DFT results

PET-MAD-S 1.6 (machine-learned potential) predicts that Pt2Mg2Sr2Si3Ge (C2) has a volume of 19.7 A^3/atom.
BEEF-vdW gives AuPS2 (Pm) an enthalpy of formation of -0.17 eV/atom.
GGA-PBEsol predicts that TlAg2InCl6 (R-3) has a K_0 of 18 GPa.
r²SCAN+D3(BJ) gives HfSe2Cl2 (P-1) an a-axis lattice constant of 6.425 Å, a unit-cell edge length b of 6.851 Å, a length of lattice vector c of 7.158 Å, a ρ_calc of 5.369 g/cm3, an average nearest-neighbor distance ⟨d_NN⟩ of 2.454 Å and a mean Cl–neighbor distance (2 nearest neighbors) of 2.594 Å.
DFT-LDA predicts that GaLi3 (Fm-3m) (biaxial ε_∥ = -1.2%, (110) plane) has a mean density of states in a window of roughly ±0.2 eV centred on E_F of 0.376 states/eV per atom, a ⟨v_F⟩ of 8.327 10⁵ m/s, a ΔE vs. the undeformed cell of 1.123 meV/atom and a mean in-plane normal stress in the tension-positive convention of -1.067 GPa.
r²SCAN50 gives AlB4N5 (I-4m2) a computed direct gap E_g,dir of 8.141 eV.
r²SCAN gives Sn3Si7 (I-4m2) (under uniaxial strain of +1.5% in the [110] direction) an a-axis lattice constant of 4.081 Å, a length of lattice vector c of 29.03 Å, a ρ_calc of 3.796 g/cm3, an average nearest-neighbor distance ⟨d_NN⟩ of 2.476 Å, a minimum distance from Sn to its nearest neighbors of 2.566 Å and a longest center-to-vertex distance in the Sn coordination polyhedron of 2.742 Å.
r²SCAN+D3(BJ)-ATM predicts that IrCsS2 (R3m) has a one-third of the trace of the high-frequency dielectric tensor of 8.115 and a directionally averaged long-wavelength refractive index of 2.849.
BEEF-vdW predicts that HfZr2S4Se2 (P-3m1) has a conduction-band effective mass of 0.62 m_0.
r²SCAN gives GaAlNP (P1) (under uniaxial strain of +0.75% in the [100] direction) (remark: without LO-TO splitting) a top zone-centre optical mode of 673 cm-1.
PET-OMat-S (machine-learned potential) predicts that ZnV3 (P4/mmm) has a K_0 of 149 GPa.
GGA-PBEsol predicts that AuGe2SiP4 (Fmm2) (remark: doubtful: the cell's symmetry or starting geometry may have kept it from a lower structure) has an enthalpy of formation of -0.04 eV/atom.
OFR2 predicts that Mg2Si2PSb3 (C2) has an enthalpy of formation of -0.14 eV/atom.
r²SCAN predicts that Cu3InPd2 (P4/mmm) (constrained to the Pd2AgCu3 lattice) has a mean density of states in a window of roughly ±0.2 eV centred on E_F of 0.308 states/eV per atom, a Drude plasma energy ħω_p averaged over directions of 6.577 eV, a bare in-plane plasma frequency ω_p,ab of 6.473 eV, a c-axis Drude plasma frequency of 6.781 eV, a bulk resistivity × MFP, directional mean of 9.984 10⁻¹⁶ Ω m² and a product of resistivity and electron mean free path in the ab plane of 9.929 10⁻¹⁶ Ω m².
PET-OMat-S (machine-learned potential) gives NiCu2Y6Mg3 (Cmmm) (biaxial ε_∥ = -0.5%, (010) plane) a volume of 23.7 A^3/atom.
r²SCAN predicts that AgPt3 (Pmmm) has a ρ_calc of 18.35 g/cm3, an average nearest-neighbor distance ⟨d_NN⟩ of 2.739 Å, an a-axis lattice constant of 2.775 Å, a unit-cell edge length b of 4.061 Å, a length of lattice vector c of 5.567 Å and an average distance from the Ag site to its 12 nearest neighbors of 2.824 Å.
GGA-PBEsol gives Nb2V2C3 (R3m) a mean density of states in a window of roughly ±0.2 eV centred on E_F of 0.589 states/eV per atom.
HSE predicts that Rb2H2S (C2/c) has a computed direct gap E_g,dir of 4.457 eV.
GGA-PBEsol gives K2ZnO2 (Ibam) a lowest zone-center optical phonon frequency (negative if imaginary) of 51.44 cm-1, a one-third of the trace of the high-frequency dielectric tensor of 3.357 and a directionally averaged long-wavelength refractive index of 1.832.
r²SCAN+rVV10 gives AlSiTe3 (P-31m) a volume of 29.2 A^3/atom.
GGA-PBEsol gives Al2NP (Pmc21) (biaxial ε_∥ = -3%, (010) plane) a volume of 14.2 A^3/atom.
r²SCAN predicts that InRbCs2I4 (P2/m) has an a-axis lattice constant of 9.157 Å, a unit-cell edge length b of 5.291 Å, a length of lattice vector c of 9.187 Å, a ρ_calc of 3.851 g/cm3, an average nearest-neighbor distance ⟨d_NN⟩ of 3.671 Å and a conventional-cell β of 109.4 degrees.
GLLB-SC predicts that ZnCd2PbSe4 (Pm) has a computed direct gap E_g,dir of 1.929 eV.
r²SCAN predicts that CGe5 (P3m1) has a volume of 19.2 A^3/atom.
DFT-LDA gives ZnBr2 (P-3m1) a lowest zone-center optical phonon frequency (negative if imaginary) of 83.04 cm-1.
WC gives Ru3Sb (P63/mmc) (remark: doubtful: it includes the strain energy of another functional's geometry) an enthalpy of formation of 0.25 eV/atom.
PET-MAD-S 1.6 (machine-learned potential) gives B3PAsSb (Imm2) a K_0 of 134 GPa.
r²SCAN gives In5P2As2Sb (Cm) (remark: without LO-TO splitting) a top zone-centre optical mode of 313 cm-1.
r²SCAN gives CuY3Se6 (P-1) a computed E_g of 0.00 eV.
r²SCAN predicts that Ag3SbO4 (P-43n) (under uniaxial strain of +2% in the [110] direction) has a mean density of states in a window of roughly ±0.4 eV centred on E_F of 0.367 states/eV per atom, a ΔE vs. the undeformed cell of 0.289 meV/atom and a σ (uniaxial, tension positive) of 0.422 GPa.
N12 gives Mg2Si (Fm-3m) (biaxial ε_∥ = -1%, (111) plane) a ΔE vs. the undeformed cell of 1.919 meV/atom and a mean in-plane normal stress in the tension-positive convention of -1.566 GPa.
MACE-MPA-0 (machine-learned potential) predicts that ZnMn2Y (R3m) has an enthalpy of formation of -0.07 eV/atom.